Formula  Space group  System  Method  Result
Ba<sub>12</sub>CoHf<sub>10</sub>NbO<sub>36</sub>  R3m  -  hybrid DFT (HSE06)  calculated bandgap 3.7 eV
CuNd2O7Sb  Imma, no. 74  temperature: 300  Boltzmann equation in r²SCAN+U  r2SCAN+U BTE mode-averaged phonon linewidth normalized by frequency at 300 K 2.90 %; coherence fraction κ<sub>C</sub>/κ<sub>L</sub> at 300 K (r2SCAN+U, BTE) 11.00 %
BiSbO<sub>3</sub>  P4<sub>1</sub>  -  DFT (r2SCAN)  magnetic moment per atom 0.0 μB/atom
Mn3Co2Ni  P-3m1  (10-12) surface  DFT (r2SCAN)  surface energy σ 2.3 J m-2